* Cd5HgS3Te3 (space group P3m1), +1% biaxial strain in the (11-20) plane: Stillinger-Weber (force field) average volume per atom 29.5 Å³ per atom
* SnGe (space group Cm), +1% biaxial strain in the (001) plane: GGA-PBE distance from germanium to the furthest atom in its first coordination sphere 3.296 Å, lattice strain perpendicular to the (001) planes -0.929 %
* VN (space group P6_3/mmc): r²SCAN wavenumber of the lowest-lying optical phonon at the Brillouin zone centre (negative if imaginary) 248.9 cm-1
* InAl2As3 (space group P3m1): GFN1-xTB (tight binding) average volume per atom 23.1 Å³ per atom